DFT results

With transition-state theory on HSE06-D3(BJ)//r2SCAN+rVV10, we obtain for H2 adsorbed on a full inhibitor layer of dichlorodimethylsilane (bound by SiMe2Cl2 + H* → SiC2H6Cl* + HCl; 2.8 per nm²) on amorphous SiO2 with 4.1 OH per nm² (1.45 nm² cell) (remark: r2SCAN+rVV10 missed its lab check on layers' densities and losses; one patch of a glass that a learned potential made; the slab has a lower form) a log10[k_des,mol (s⁻¹)] at 150 °C of 12.7, a log10[k_des,mol (s⁻¹)] at 250 °C of 12.7, a log10[k_des,mol (s⁻¹)] at 350 °C of 12.7 and a log10[k_des,mol (s⁻¹)] at 450 °C of 12.6.

Calculations on (cyclopentadienyl)tris(dimethylamido)hafnium adsorbed on a full inhibitor layer of 1-octanethiol (bound by OctSH → C8H17S* + ½ H2; 5.7 per nm²), less one molecule per cell, on clean (0001) surface of ruthenium (A = 1.57 nm² per cell) with transition-state theory on optB88-vdW//r2SCAN+rVV10 (remark: not checked against measurements; the reference layer relaxed to a lower form; with estimated vibrations) yield a log10[k_des,mol (s⁻¹)] at 150 °C of 10.8 and a log10[k_des,mol (s⁻¹)] at 250 °C of 12.4.

With transition-state theory on optB88-vdW//r2SCAN+rVV10, we obtain for trichloro(cyclopentadienyl)hafnium adsorbed on a full inhibitor layer of butanethiol (bound by BuSH → C4H9S* + ½ H2; 6.1 per nm²), less one molecule per cell, on clean (110) surface of tungsten (A = 1.48 nm² per cell) (remark: not checked against measurements; the reference layer relaxed to a lower form; with estimated vibrations) a log10[k_des,mol (s⁻¹)] at 150 °C of 11.3 and a log10[k_des,mol (s⁻¹)] at 250 °C of 12.5.

With transition-state theory on r2SCAN+rVV10, we obtain for tricarbonyl(trimethylenemethane)ruthenium adsorbed on a full inhibitor layer of acetic acid (bound by AcOH → C2H3O* + O* + ½ H2; 3.9 per nm²), less one molecule per cell, on clean (110) surface of molybdenum (A = 1.54 nm² per cell) (remark: not checked against measurements; it binds more strongly between the inhibitors; rates may be too high at low temperature; with estimated vibrations) a log10[k_des,mol (s⁻¹)] at 150 °C of 10.1 and a log10[k_des,mol (s⁻¹)] at 250 °C of 12.0.

With transition-state theory on rev-vdW-DF2//r2SCAN+rVV10, we obtain for trichloro(cyclopentadienyl)hafnium adsorbed on a full inhibitor layer of aniline (bound by aniline + OH* → C6H6N* + H2O; 4.2 per nm²) on a-HfO2 with an OH site density of 6.7 sites/nm² (A = 1.19 nm² per cell) (remark: not checked against measurements; one patch of a glass that a learned potential made; with estimated vibrations) a log10[k_des,mol (s⁻¹)] at 150 °C of 12.7.

With transition-state theory on optB88-vdW//r2SCAN+rVV10, we obtain for (cyclopentadienyl)tris(dimethylamido)hafnium adsorbed on a full inhibitor layer of octylphosphonic acid (bound by OctPO3H2 → PC8H18O3* + ½ H2; 5.4 per nm²) on clean (111) surface of copper (A = 1.48 nm² per cell) (remark: not checked against measurements; with estimated vibrations) a log10[k_des,mol (s⁻¹)] at 150 °C of 11.2 and a log10[k_des,mol (s⁻¹)] at 250 °C of 12.7.

Calculations on H2 adsorbed on amorphous Al2O3 with an OH density of 7.2 per nm², holding the product of O-H* + MoO2Br2 → O-MoO2Br* + HBr (A = 1.11 nm² per cell) with transition-state theory on rev-vdW-DF2//r2SCAN+rVV10 (remark: not checked against measurements; one patch of a glass that a learned potential made; the slab has a lower form) yield a log10[k_des,mol (s⁻¹)] at 350 °C of 13.1 and a log10[k_des,mol (s⁻¹)] at 450 °C of 13.1.

With transition-state theory on rev-vdW-DF2//r2SCAN+rVV10, we obtain for tricarbonyl(cycloheptatriene)molybdenum adsorbed on a full inhibitor layer of trimethoxy(propyl)silane (bound by Si(nPr)(OMe)3 → SiC5H13O2* + CH3O*; 1.7 per nm²) on clean TiN(100) surface (A = 1.78 nm² per cell) (remark: not checked against measurements; with estimated vibrations) a log10[k_des,mol (s⁻¹)] at 150 °C of 12.6.

Calculations on MoOCl4 adsorbed on Si(100)-(2×1):Cl with one Cl per dimer atom (A = 1.18 nm² per cell) with transition-state theory on HSE06-D3(BJ)//r2SCAN+rVV10 (remark: not checked against measurements) yield a log10[k_des,mol (s⁻¹)] at 150 °C of 11.2, a log10[k_des,mol (s⁻¹)] at 250 °C of 12.3 and a log10[k_des,mol (s⁻¹)] at 350 °C of 12.9.

Calculations on H2 adsorbed on wurtzite CoO(0001) with 5.7 bridging OH per nm² (a model of cobalt's native oxide), carrying the product of MoO2Cl2 → MoO2Cl* + Cl* (1.40 nm² cell) with transition-state theory on rev-vdW-DF2//r2SCAN+rVV10 (remark: not checked against measurements; this method nearly closes the oxide's gap) yield a log10[k_des,mol (s⁻¹)] at 350 °C of 13.0 and a log10[k_des,mol (s⁻¹)] at 450 °C of 13.0.

With transition-state theory on HSE06-D3(BJ)//r2SCAN+rVV10, we obtain for bis(ethylcyclopentadienyl)ruthenium adsorbed on a full inhibitor layer of octylphosphonic acid (bound by OctPO3H2 + NH2* → PC8H18O3* + NH3; 4.3 per nm²), less one molecule per cell, on a-Si3N4 with an areal density of 4.3 per nm² for NH2 and 4.3 per nm² for NH (A = 1.16 nm² per cell) (remark: not checked against measurements; one patch of a glass that a learned potential made; the reference layer relaxed to a lower form; the slab has a lower form; with estimated vibrations) a log10[k_des,mol (s⁻¹)] at 150 °C of 12.2.

With transition-state theory on HSE06-D3(BJ)//r2SCAN+rVV10, we obtain for H2 adsorbed on amorphous WO3 with 4.1 OH per nm² (a model of tungsten's native oxide), carrying the product of O-H* + Mo(MeCp)(CO)2(NO) → O-Mo(CO)2(NO)* + MeCpH (A = 1.46 nm² per cell) (remark: not checked against measurements; includes a rearrangement of the surface; one patch of a glass that a learned potential made; the precursor's own reaction is doubtful) a log10[k_des,mol (s⁻¹)] at 150 °C of 11.5, a log10[k_des,mol (s⁻¹)] at 250 °C of 12.2, a log10[k_des,mol (s⁻¹)] at 350 °C of 12.7 and a log10[k_des,mol (s⁻¹)] at 450 °C of 13.0.